HgMg<sub>4</sub>Se<sub>2</sub>Te<sub>3</sub> [R3m, #160] by DFT-HSE06 -> calculated smallest direct gap 1.586 eV
Ca<sub>3</sub>As<sub>2</sub> [P6<sub>3</sub>/mmc, #194] by PET-OMat-S+D3(BJ) (machine-learned potential) -> lowest optical phonon at the zone centre (negative if imaginary) 36.50 cm⁻¹
IBrCl<sub>2</sub> [P-1, #2] by HSE06+D3(BJ) -> calculated band gap 2.5 eV
Fe<sub>3</sub>B [Pnma, #62], (010) biaxial strain, ε<sub>∥</sub> = +2%, ε<sub>⊥</sub> = 0 by DFT-PBEsol -> calculated band gap 0.0 eV
Pd<sub>2</sub>AuIn [P4/mmm, #123] by DFT-HSE06 -> volume 17 Å³/atom
rhombohedral BiInNa2I6 [R3] by mBEEF -> hole mass (harmonic mean over directions) 0.456 m_e
Y<sub>4</sub>GaInN<sub>6</sub> [C2/m, #12] by MS2 -> electron effective mass 0.38 m_e
Mn<sub>2</sub>B [I4/mcm, #140], at p = 4 GPa by DFT-r2SCAN -> change in volume -1.123 %
W<sub>2</sub>CoNi<sub>2</sub>Si<sub>4</sub> [P3m1, #156] by SOGGA11 -> volume 15 Å³/atom
C<sub>6</sub>H<sub>4</sub>BrAsO<sub>2</sub> [P1, #1], at p = 2 GPa by HSE06+D3 -> density 2.550 g/cm³, mean distance to the nearest neighbour 1.241 Å, mean distance from the As site to its 3 nearest neighbours 2.014 Å
eta-Mn<sub>3</sub>N<sub>2</sub>, FM state by DFT-r2SCAN -> calculated band gap 0.0 eV
AgSe [I4/m, #87], -1.2% uniaxial strain parallel to [001] by PET-OMAD-S (machine-learned potential) -> energy relative to the unstrained cell 1.448 meV/atom, uniaxial stress, positive in tension -1.646 GPa
ScGaWO6 [P-31c] by DFT-PBEsol -> formation energy -2.5 eV/atom
RbBrF2 [R-3m] by DFT-HSE06 -> calculated band gap 4.6 eV
Ga<sub>2</sub>Sb<sub>2</sub>NP<sub>3</sub> [P3m1, #156] by DFT-HSE06 -> density of states within about 0.2 eV of the Fermi level 0.121 states/eV per atom
Li2O [Pnma], +0.75% uniaxial strain along [001] by r²SCAN-L (remark: doubtful: the differences between the cells may be largely numerical noise or rounding) -> electron effective mass 0.81 m_e
AsN<sub>9</sub> [R-3, #148], at the lattice parameters of SbN<sub>9</sub> by DFT (LDA) -> hole mass (harmonic mean over directions) 2.522 m_e
SrCa3Ni4 [P3m1] by BLYP -> density of states within about 0.2 eV of the Fermi level 0.772 states/eV per atom, spin polarisation near the Fermi level 4.60 %, largest spin moment on one atom 0.141 μB
Ba<sub>3</sub>CaSn<sub>2</sub>O<sub>9</sub> [P-3m1, #164] by MACE-MPA-0 (machine-learned potential) (remark: without LO-TO splitting) -> highest zone-center phonon 624 cm-1
Sc<sub>2</sub>CoAl<sub>4</sub>Ge<sub>2</sub> [I4/mmm, #139] by DFT-HSE06 -> calculated band gap 0.0 eV
ScAgLiAl [F-43m] by DFT-PBEsol -> calculated band gap 0.0 eV
Hf<sub>7</sub>Ga<sub>2</sub>O<sub>6</sub> [C2/m, #12] by PET-OMat-S (machine-learned potential) -> shear modulus (Hill average) 80.66 GPa, Young's modulus (Hill average) 207.5 GPa, Poisson's ratio (Hill average) 0.287, longitudinal speed of sound in a polycrystal 4.834 km/s, transverse speed of sound in a polycrystal 2.644 km/s, elastic Debye temperature 362.1 K
WCu<sub>3</sub> [Pmmn, #59], at the lattice parameters of WNi<sub>3</sub> by DFT-HSE06 -> calculated band gap 0.0 eV
Ni5In3 [Cmmm], +0.8% biaxial strain in the (010) plane by HSEsol (remark: doubtful: the k-mesh, or the interpolation on it, may be too coarse) -> density of states within about 0.2 eV of the Fermi level 0.407 states/eV per atom